HSE06-D3(BJ) on r2SCAN+rVV10 geometries run on one N2 molecule on free-standing monolayer h-BN with a six-atom hole (one ring) whose 6 rim atoms each carry one H, at the transition state for passing through finished: theoretical HOMO–LUMO gap at the Γ point in a periodic sheet of 72 atoms = 4.66 eV
HSE06-D3(BJ) on r2SCAN+rVV10 geometries run on single CH4 molecule on pristine free-standing 2D SiO2 (hexagonal bilayer), in the van der Waals well finished: theoretical HOMO–LUMO gap at the Γ point in a periodic sheet of 84 atoms = 7.34 eV
HSE06-D3(BJ) on r2SCAN+rVV10 geometries run on one Ne atom on free-standing monolayer h-BN with a six-atom hole (one ring) whose 6 rim atoms each carry one H, in the van der Waals well finished: theoretical HOMO–LUMO gap at the Γ point in a periodic sheet of 72 atoms = 5.65 eV